With r²SCAN+rVV10, we obtain for As2Ba2Sb (space group P4/mbm) a position of the reflectivity dip of 410 nm and a dip reflectance of 35 %.

With r2SCAN meta-GGA, we obtain for MgPdSr (space group P-62m) a position of the reflectivity dip of 400 nm and a dip reflectance of 42 %.

With r2SCAN meta-GGA, we obtain for Rh2SrZn3 (space group P6/mmm) a position of the reflectivity dip of 520 nm and a dip reflectance of 42 %.

With r2SCAN meta-GGA, we obtain for C3Ta2Ti (space group Immm) a position of the reflectivity dip of 490 nm and a dip reflectance of 30 %.

Calculations on Ga3Ru4Sc (space group Pmmm) with r2SCAN meta-GGA yield a position of the reflectivity dip of 590 nm and a dip reflectance of 35 %.

With r²SCAN+rVV10, we obtain for Bi2La4Te (space group I-42d) a position of the reflectivity dip of 620 nm and a dip reflectance of 23 %.

With r2SCAN meta-GGA, we obtain for B2 AuLu (space group Pm-3m) a position of the reflectivity dip of 480 nm and a dip reflectance of 31 %.

With r2SCAN meta-GGA, we obtain for MgPd2Sn (space group Fm-3m) a position of the reflectivity dip of 520 nm and a dip reflectance of 14 %.

With r2SCAN meta-GGA, we obtain for CaGa3Mg (space group Cmcm) a position of the reflectivity dip of 510 nm and a dip reflectance of 43 %.

With r2SCAN meta-GGA, we obtain for CaNi2Sb2 (space group I4/mmm) a position of the reflectivity dip of 460 nm and a dip reflectance of 34 %.

With r2SCAN meta-GGA, we obtain for Ru4ZnSi3 (space group P4/mmm) a position of the reflectivity dip of 700 nm and a dip reflectance of 24 %.

With r²SCAN+rVV10, we obtain for Ca2PSr (space group R-3m) a position of the reflectivity dip of 400 nm and a dip reflectance of 20 %.